DFT results

At the r²SCAN level, PtPd2BaAs2 [I4/mmm] shows a DOS(EF) (with SOC) of 0.42 per eV per atom. According to r²SCAN, Co2S3 [R-3c] has a formation energy from the elements of -0.49 eV/atom. In the lab, Co2S3 (phase not stated) shows a formation enthalpy of -51 kcal/mol (298 K). According to r²SCAN+U, PuO2H2Cl [P21/m] has an energy above the convex hull of 0.0 meV atom⁻¹ and a mass density of 6.83 g/cm³. At the r²SCAN level, Rh4LaB4 [P42/n] shows an imaginary part of the interband dielectric function at 3 eV of 15 and an imaginary part of the interband dielectric function at 5 eV of 8.5. According to r²SCAN, SnPtLa4 [P21/m] has a La 5d PDOS at EF (states/eV/La atom) of 0.96, a La 4f PDOS at EF (states/eV/La atom) of 0.099, a Pt 5d PDOS at EF (states/eV/Pt atom) of 0.12, a Sn 5s PDOS at EF (states/eV/Sn atom) of 0.034 and a Sn 5p PDOS at EF (states/eV/Sn atom) of 0.30. At the r²SCAN+rVV10 level, C16H26Cu2N4O12 [P-1] shows a principal EFG component Vzz at the Cu site of -18.7 ×10²¹ V/m², an EFG asymmetry parameter η at the Cu site of 0.08, a modulus of the copper nuclear quadrupole coupling e²Qq/h of 99.7 MHz and a highest nuclear quadrupole resonance frequency of copper of 49.9 MHz. According to r²SCAN, ZnRh2Sc4 [R-3m] has a mean Bader basin volume V_Bader of Sc of 12.1 Å3, a mean Bader basin volume V_Bader of Rh of 32.5 Å3 and a mean Bader basin volume V_Bader of Zn of 19.7 Å3. According to r²SCAN, UK2B2O7 [C2/c] has a per-atom electron population of the occupied B(2p) states of 1.1, a DOS-weighted average of E − E_VBM over occupied B 2p states of -4.29 eV, a per-atom electron population of the occupied O(2p) states of 4.7 and a DOS-weighted average of E − E_VBM over occupied O 2p states of -2.40 eV. At the r²SCAN level, NiMoB [Pnma] shows a ρλ along the worst axis of 15.2 ×10⁻¹⁶ Ω m². At the r²SCAN + spin-orbit coupling level, HgP2 [R3m] shows a magnitude of the valence-band spin splitting of 12 meV, a conduction-electron spin splitting of 0.00 meV and a CB spin-splitting coefficient α of 0.07 eV Å. According to r²SCAN shifted to the HSE06 gap, Be2LiPH2 [P21/m] has a long-wavelength refractive index of 2.19, a high-frequency dielectric constant ε∞ of 4.80, a n(589 nm) of 2.29, a birefringence in the long-wavelength limit of 0.142, a birefringence at a wavelength of 589 nm of 0.177 and an Abbe value of 18. At the r²SCAN level, GaAuSr [P63/mmc] shows a volume-normalised absorption cross-section of a small spherical particle in water over 400–700 nm of 39 μm²/μm³ and a volume-normalised absorption cross-section of a small spherical particle in water over 700–1350 nm of 8.6 μm²/μm³. At the r²SCAN+rVV10 level, C16H16CdO10S [C2] shows a bulk modulus K of 19 GPa. According to r²SCAN, BaNi2In2 [C2/m] has an elastic constant C44 of 42.9 GPa, an elastic constant C55 of 28.9 GPa, an elastic constant C66 of 24.3 GPa, an elastic constant C15 of -7.9 GPa, an elastic constant C25 of -2.1 GPa and an elastic constant C35 of -10.1 GPa. According to r²SCAN, Sn2Ni9Ca [P4/mbm] has a formation energy from the elements of -0.13 eV/atom. According to r²SCAN, rock-salt LiCl [Fm-3m] has a bulk modulus K of 35 GPa. When it is measured, the bulk modulus is 29.8 GPa (rocksalt, 293 K).